crystal & space group & system & method & remark & result \\
\hline
Ga1 N1 & P6$_{3}$mc, no. 186 & interstitial Cu at the threading screw (c-type) dislocation, b = [0001], line direction [0001], lowest-energy core found, one defect every 10.4 Å along the line & dielectric-dependent r2SCAN hybrid on r2SCAN geometries & the same calculation in r2SCAN missed its lab check in Si & binding energy to the dislocation (positive if they attract, charge +1) 3.34 eV \\
Si & Fd-3m, no. 227 & Si-site Te impurity at the 90-degree Shockley partial dislocation, Burgers vector 1/6⟨112⟩, line along ⟨110⟩, glide plane (111), core structure: glide set, with the single-period reconstruction, one defect per 15.4 Å of line & dielectric-dependent r2SCAN hybrid on r2SCAN geometries & the same calculation in r2SCAN missed its lab check; the clean core has a lower form, which was corrected for & binding energy to the dislocation (positive if they attract, Fermi level at mid-gap, charge 0 at the core and +2 in the bulk) 1.10 eV \\
C1 Si1 & P6$_{3}$mc, no. 186 & C-site Cl impurity at the basal 30° Shockley partial dislocation with Si core, 4H polytype, Burgers vector 1/3⟨1-100⟩, line along ⟨11-20⟩, glide plane (0001), core structure: glide set, with its core atoms paired along the line, one defect per 12.3 Å of line & r²SCAN & this method missed its lab check in Si & binding energy to the dislocation (positive if they attract, Fermi level 0.44 eV above the valence band) 1.01 eV; binding energy to the dislocation (positive if they attract, Fermi level 2.44 eV above the valence band) 1.42 eV \\
Ta & Im-3m, no. 229 & Ta-site Ar at an edge dislocation with b ∥ ⟨100⟩, b = ⟨100⟩, line direction ⟨011⟩, slip plane (011), defect spacing of 9.3 Å along the line & RPBE on PBEsol geometries & the same calculation in r2SCAN missed its lab check & binding energy to the dislocation (positive if they attract) 2.27 eV \\
GaAs & F-43m & interstitial Zn at the As core of the perfect 60° dislocation, Burgers vector 1/2⟨110⟩, line along ⟨110⟩, glide plane (111), core structure: glide set, with a 5/7 ring and a single period, one defect per 16.0 Å of line & HSE06 on r2SCAN geometries & the same calculation in r2SCAN missed its lab check in Si; the core shifts or is rebuilt, so it depends on the defects' spacing & binding energy to the dislocation (positive if they attract, Fermi level 0.17 eV above the valence band) 1.69 eV; binding energy to the dislocation (positive if they attract, Fermi level 1.08 eV above the valence band) 2.19 eV \\
As1 B1 & F-43m, no. 216 & Si_B substitutional defect at a 30° Shockley partial with As core, Burgers vector 1/6⟨112⟩, line along ⟨110⟩, glide plane (111), core structure: glide set, with its core atoms paired along the line, one defect per 13.5 Å of line & r²SCAN & this method missed its lab check in Si; the clean dislocation would itself be charged; includes the potential of a charged line, which depends on the cell & binding energy to the dislocation (positive if they attract, Fermi level at mid-gap, charge -1 at the core and +1 in the bulk) 0.98 eV \\
Al1 Sb1 & F-43m, no. 216 & Si_Al substitutional defect at a 30° Shockley partial with Al core, Burgers vector 1/6⟨112⟩, line along ⟨110⟩, glide plane (111), core structure: glide set, with its core atoms paired along the line, one defect per 17.5 Å of line & HSE06 on r2SCAN geometries & the same calculation in r2SCAN missed its lab check in Si; includes the potential of a charged line, which depends on the cell & binding energy to the dislocation (positive if they attract, charge +1) 0.84 eV \\
In1 P1 & F-43m, no. 216 & P vacancy at the In core of the Lomer dislocation, Burgers vector 1/2⟨110⟩, line along ⟨110⟩, glide plane (001), core structure: 5/7 ring, one defect per 16.7 Å of line & r²SCAN & this method missed its lab check in Si; includes the potential of a charged line, which depends on the cell; the crystal between the cell's cores is strongly sheared & binding energy to the dislocation (positive if they attract, charge +1) 1.98 eV \\
AlN & P63mc & C on N's site at the threading edge (a-type) dislocation, Burgers vector 1/3⟨11-20⟩, line along [0001], glide plane (1-100), core structure: 4 ring, one defect per 10.0 Å of line & r²SCAN & this method missed its lab check in Si & binding energy to the dislocation (positive if they attract, Fermi level 0.56 eV above the valence band) 3.00 eV; binding energy to the dislocation (positive if they attract, Fermi level 3.09 eV above the valence band) 1.97 eV \\
AlAs & F-43m & As on Al's site at the Al core of the 30° Shockley partial, Burgers vector 1/6⟨112⟩, line along ⟨110⟩, glide plane (111), core structure: glide set, with its core atoms paired along the line, one defect per 16.1 Å of line & HSE06 on r2SCAN geometries & the same calculation in r2SCAN missed its lab check in Si & binding energy to the dislocation (positive if they attract, charge 0) 1.34 eV \\
CdTe & F-43m & Al on Cd's site at the Te core of the 30° Shockley partial, Burgers vector 1/6⟨112⟩, line along ⟨110⟩, glide plane (111), lowest core structure found, one defect per 18.5 Å of line & dielectric-dependent r2SCAN hybrid on r2SCAN geometries & the same calculation in r2SCAN missed its lab check in Si; includes the potential of a charged line, which depends on the cell & binding energy to the dislocation (positive if they attract, charge +1) 0.55 eV \\
Ga1 P1 & F-43m, no. 216 & In_Ga substitutional defect at a 90° Shockley partial with P core, Burgers vector 1/6⟨112⟩, line along ⟨110⟩, glide plane (111), core structure: glide set, with the double-period reconstruction, one defect per 15.4 Å of line & HSE06 on r2SCAN geometries & the same calculation in r2SCAN missed its lab check in Si; the core shifts or is rebuilt, so it depends on the defects' spacing; includes the potential of a charged line, which depends on the cell & binding energy to the dislocation (positive if they attract, Fermi level 0.52 eV above the valence band) 0.33 eV; binding energy to the dislocation (positive if they attract, Fermi level 1.48 eV above the valence band) 1.18 eV \\